Calculated properties

F_O defect in a-In-Ga-O (In/Ga = 1/1), at an O site originally bonded to Ga at 1.82 Å, In at 2.03 Å, Ga at 2.11 Å | DD-PBE0 (remark: a learned potential made the glass; not checked against measurements; one site in one model; the ion has left its site, so it's more like an interstitial near a neutral vacancy; includes a lasting rearrangement of the glass) | (+1/-1) level's depth below the conduction band minimum: -0.11 eV
elementary step cyclo[CCHCH(O)CH2CH2CH]* + O* -> cyclo[CCCH2CH2CH(O)CH]* + OH* on the Ru(0001) surface | r²SCAN+rVV10//rev-vdW-DF2 (remark: not checked against measurements) | Δ_rE for separately adsorbed species: 0.51 eV
amorphous Ga-Zn oxide (Ga:Zn = 2:1), O atom (bonded to 2 Ga and 1 Zn at 1.83 to 1.98 Å) (the lower in coupling of 2 such), defect-free, quenched sample 2 | r²SCAN with semicore states (remark: such values missed their lab check; a learned potential made the glass) | ¹⁷O NMR quadrupolar coupling parameter C_Q: 4.58 MHz
an intermediate of the gas-phase ligand exchange Ir(acac)(CO)2 + BH3 → IrH(CO)2 + BH2OC(CH3)(CHC(CH3)(O)), singlet, with both the old and the new bonds; acac: acetylacetonate | ωB97X-D3(BJ) | scissile Ir–O bond distance: 2.07 Å | Mayer bond order of the reaction's scissile Ir–O bond: 0.35 | scissile B–H bond distance: 1.29 Å | Mayer bond order of the reaction's scissile B–H bond: 0.71 | r(Ir–H) for the bond made in the reaction: 1.90 Å | Ir-H Mayer bond order (bond formed by the reaction): 0.27
initially bare amorphous InGaZnO4, after adsorbing 1.7 HCl per nm², reaction HCl(g) → HCl(surface, split or whole), 1.16 nm² cell | rev-vdW-DF2//r²SCAN+rVV10 (remark: not checked against measurements; a rebuilt layer, which a real surface needn't reach; one patch of a glass that a learned potential made) | mean ΔE_rxn from zero up to this coverage: -2.10 eV | mean energy of reaction for raising the coverage from 0.9 per nm² to this value: -1.91 eV
an extra W atom in amorphous Cu50Ta50, relaxed from the largest voids, mean over sites | RPBE on r²SCAN geometries (remark: not checked against measurements; a learned potential made the glass) | solution energy referenced to bulk W: 1.23 eV | E_sol at the saddle point of the easiest hop, referenced to bulk W: 2.39 eV
two-HF pathway for Si–N cleavage of the silicon nitride model cluster Si(NH2)3-NHSiH3 in water, 3 further explicit waters, etchant at 1 mol/L, its parts already together, an alternative to the lowest path found, associative path | r²SCAN-D4/SMD//B3LYP-D4 (remark: this method missed its lab check; ωB97M-V's Si-N barriers are far below those from measured etch rates) | maximum Gibbs energy rise from the reactants or any minimum to a later transition state at 25 °C: 46.0 kJ/mol
one Fe atom on free-standing monolayer 1T-TiS2 with two S vacancies, one in each face and as close as they can be | rev-vdW-DF2 on r²SCAN+rVV10 geometries (remark: the same calculation in r2SCAN+rVV10 missed its lab check; includes a lasting relaxation of the sheet; the empty opening is metastable) | maximum binding energy over all sites, relative to the free atom (positive = bound): 4.43 eV | energy at the penetration transition state, referenced to the free atom: -2.78 eV | ΔE at the most stable site, relative to an adatom on the defect-free sheet: 0.02 eV | E_TS for penetration vs. adatom on the pristine sheet: 1.67 eV
single-silanol-terminated (101) surface of α-cristobalite SiO2 with a hydroxyl density of 4.9 nm⁻², etch step (*O)3SiF + PF3(g) → (*O)2SiF2 + *OPF2 (PF3 breaking the Si-O back bond), 1.63 nm² cell | r²SCAN+rVV10 | zero-point energy correction to the barrier relative to the adsorbed reactant: -0.02 eV | zero-point energy difference, transition state minus isolated reactants: 0.00 eV | zero-point vibrational energy (ZPVE) correction to the pre-reaction adsorption energy: 0.02 eV | vibrational zero-point correction to the product energy with respect to the infinitely separated reactants: 0.04 eV
clean (100)-oriented TiN surface, MoCl5 adsorbed on a full inhibitor layer of 3-hexyne (bound by hexyne → C6H9* + ½ H2; 2.8 per nm²), 1.78 nm² cell, gas at 10 Pa | transition-state theory on r²SCAN+rVV10 (remark: not checked against measurements; with estimated vibrations) | common logarithm of the fraction of sites occupied by the intact molecule at equilibrium at 400 °C, disregarding reactions: 0.0
amorphous In-Zn mixed oxide with a molar In-to-Zn ratio of 1:1, O atom (bonded to 1 In and 3 Zn; 3.41 Å from the defect) at an O vacancy (charge +2; the missing O was bonded to 2 In and 2 Zn; nearest metals Zn at 2.3 Å, In at 2.5 Å, In at 2.7 Å, Zn at 3.1 Å and Zn at 3.2 Å) | LAK on r²SCAN geometries (remark: such values missed their lab check; a learned potential made the glass) | ¹⁷O NMR quadrupolar coupling parameter C_Q: -2.61 MHz
zincblende gallium(III) phosphide (F-43m, no. 216), Co interstitial | HSE06 (remark: a lower state may be missing; less sure for a partly filled d or f shell; a charge may not be stable; this method missed its lab check) | (0/-1) level relative to the valence band maximum: 2.23 eV | (0/-1) level's depth below the conduction band minimum: 0.03 eV
clean (110) facet of W, reaction HfCl4 → HfCl3* + Cl* at a full inhibitor layer of isopropanol (bound by iPrOH → C3H7O* + ½ H2; 4.0 per nm²), less one molecule per cell,, 1.48 nm² cell, gas at 10 Pa | transition-state theory on r²SCAN+rVV10 (remark: not checked against measurements; an unconfirmed saddle; with estimated vibrations) | common logarithm of the rate coefficient for the reverse process (per second) at 250 °C: 12.2 | log10 of the reaction probability per surface collision at 250 °C: 0.0
O vacancy in the vicinity of the a-SiO2/a-HfO2 interface, 5.5 Å into the amorphous HfO2 from interface 1, total charge 0, reaction: the O vacancy + H2 → 2 H on its cations | r²SCAN + transition-state theory with a kT/h prefactor (remark: one path at one site in one model; not checked against measurements) | log10 k_−1 (k_−1 in s⁻¹, reverse step, ZPE-corrected) at 125 °C: -15.2 | log10 k_−1 (k_−1 in s⁻¹, reverse step, ZPE-corrected) at 400 °C: -3.5
Si–Cl bond cleavage in SiH3-Cl by HF2⁻ in aqueous solution, 3 further explicit waters, etchant at 1 mol/L, associative path | ωB97M-V/SMD//B3LYP-D4 (remark: this method missed its lab check; no saddle was found, so a constrained structure stands in for it) | activation free energy from the separated reactants to the first transition state (Si–F bond formation) at 25 °C: 24.6 kJ/mol | free energy of the second transition state (Si–Cl bond breaking) relative to the isolated reactants at 25 °C: -6.7 kJ/mol
N_O defect in a-In-Ga-O (In/Ga = 2/1), at an O site originally bonded to Ga at 1.85 Å, In at 2.07 Å, In at 2.11 Å | DD-PBE0 (remark: a learned potential made the glass; not checked against measurements, and a related check on crystals missed; a single hole may be bound too weakly; one site in one model; may include the glass's own relaxation) | (+1/0) level's depth below the conduction band minimum: 1.53 eV | (0/-1) level's depth below the conduction band minimum: 0.85 eV | (+1/0) level relative to the valence band maximum: 1.76 eV | (0/-1) level relative to the valence band maximum: 2.44 eV
CH2C(C)CH2 adspecies on the Al termination of CuAl2(001) (theta phase) | r²SCAN+rVV10//rev-vdW-DF2 (remark: the same calculation in rev-vdW-DF2 missed its lab check; the surface itself rearranges) | formation energy (reference species: CH4(g), H2(g)): 4.41 eV
the gas-phase dissociation WClBr3⁻ → WBr3 + Cl⁻ | ωB97M-V//ωB97X-D3(BJ) (remark: not checked against measurements) | dissociation energy at 0 K: 2.69 eV
a (110) superlattice of perovskite SrTiO3 and BaTiO3, 3 and 1 cation planes in turn, stress-free, space group Pm, pseudocubic axes a ≤ b, single domain at 0 K and fixed strain | r²SCAN+rVV10 with PBEsol's Born charges and ε∞ (remark: this method missed its lab check; functionals disagree over twofold along one direction; functionals disagree on how polar it is; the cell is polar, so this may be a frozen ferroelectric's response; omits the quantum motion that keeps real SrTiO3 non-polar) | mean static dielectric constant ε_0: 243 | static ε_r normal to the layers: 183 | ε_a(0): 152 | static dielectric constant along b: 152 | total (ionic + electronic) dielectric constant in the c direction: 426
gas-phase reaction CoCp(cod) + H2 → CoH(cod) + CpH, cod: 1,5-cyclooctadiene | r²SCAN-D4//PBE0-D3(BJ) (remark: not checked against measurements; a ground state's spin is unsure) | ΔH_rxn at 298 K: 247.6 kJ/mol
gas-phase dissociative ionization e⁻ + ZnMe2(NMe3) → ZnMe(NMe3) + CH3⁺ + 2 e⁻ | PBE0-D3(BJ)//ωB97X-D3(BJ) (remark: not checked against measurements) | thermochemical threshold E_th(0 K): 13.05 eV
(0001) surface of β-Si3N4 terminated by NH2 (6.0 nm⁻²) and NH (6.0 nm⁻²), etch step (*N)2(*NH)SiCl + HF(g) → (*N)2SiClF···*NH2 (HF adding across the Si-N back bond (to *NH)), 1.50 nm² cell | HSE06-D3(BJ)//r²SCAN+rVV10 with a ωB97M-V cluster correction (remark: r2SCAN+rVV10 missed its lab check on barriers) | activation energy E_a with respect to the adsorbed reactant state: 1.65 eV | transition-state energy relative to the separated reactants: 0.94 eV | backward barrier: 0.63 eV
gaseous ZrCl(OH)3, name: chlorotrihydroxozirconium | ωB97X-D3(BJ) | d(Zr–Cl): 2.378 Å | distance from central Zr to ligand O: 1.915 Å | ∠Cl–Zr–O: 109 degrees | angle O-Zr-O: 110 degrees
rock-salt Al0.83Sc0.17N doped with 8.33 at.% Ga (cation basis), stress-free, one quasi-random Al36Sc8Ga4N48 cell | r²SCAN | lattice parameter a: 4.147 Å
N adatom layer on the (0001) face of cobalt, 0.85 nm² cell | rev-vdW-DF2 | Φ(θ = 9.4 nm⁻²): 6.26 eV | mean Bader charge per adsorbate at 9.4 per nm²: -0.77 e | Φ(θ = 10.6 nm⁻²): 6.35 eV | mean Bader charge per adsorbate at 10.6 per nm²: -0.74 e | Φ(θ = 11.8 nm⁻²): 6.43 eV | mean Bader charge per adsorbate at 11.8 per nm²: -0.72 e
diamond-cubic germanium, O interstitial, at the measured lattice, charge 0, C1 but nearly C2 symmetry, atom: the defect's O, with 2 Ge as neighbours | r²SCAN | ∠(Ge–O–Ge): 136 degrees
4H-SiC (P63mc) with In on 2.78% of the C sites (1.3×10²¹ cm⁻³), periodic array of neutral dopants, site beside 4 Si (hexagonal), at the undoped r2SCAN lattice, site symmetry 3m, no spin-orbit coupling | TASK on r²SCAN geometries (remark: not checked against measurements; another form is close in energy, and other methods may prefer it) | valence-band shift ΔE_v relative to the undoped crystal, aligned at the host cores: -0.183 eV | spectral weight retained by the valence band edge: 80 % | In share of the VB edge: 0.7 % | valence band edge spin splitting (minority minus majority): 0.010 eV | E_C(doped) − E_C(undoped) with the host cores aligned: -0.015 eV | spectral weight retained by the conduction band edge: 87 %
niobium metal (Im-3m, no. 229), substitutional Cd atom | r²SCAN | defect relaxation volume (216-site supercell): 1.8 Å³ | d_min(defect–Nb): 2.94 Å | Bader charge on the Cd point-defect atom: -0.80 e
dizirconium silicide (I4/mcm, no. 140), Si on the Zr site | RPBE + dilute-defect thermodynamics (remark: not checked against measurements) | E_f,eff (low T, stoichiometric composition): 2.31 eV
In2O3 in the amorphous state, O atom (bonded to 4 In at 2.05 to 2.20 Å), defect-free, quenched sample 1 | r²SCAN with semicore states (remark: such values missed their lab check; a learned potential made the glass) | ¹⁷O NMR quadrupolar coupling parameter C_Q: 3.05 MHz
polar orthorhombic (Pca21) ZrO2 with Dy on 6.25% of the cation sites and compensating vacancies on 1.56% of the O sites, stress-free, one quasi-random Zr30Dy2O63 cell | LDA (remark: not checked against measurements) | ⟨ε_∞⟩: 5.41
dissociation of adsorbed SiH2N(C(CH3)(NCH(CH3)2))(CH(CH3)2) into adsorbed iPr-amd and adsorbed SiH2 on Co/Si-terminated CoSi(100), iPr-amd: N,N'-diisopropylacetamidinate | harmonic transition-state theory on RPBE//rev-vdW-DF2 | base-10 logarithm of the forward reaction rate constant in s⁻¹ at 200 °C: 10.4 | base-10 logarithm of the forward reaction rate constant in s⁻¹ at 300 °C: 10.7 | base-10 logarithm of the forward reaction rate constant in s⁻¹ at 400 °C: 10.9 | log10 of the backward rate constant in site⁻¹ s⁻¹ at 300 °C and unit coverages: 5.7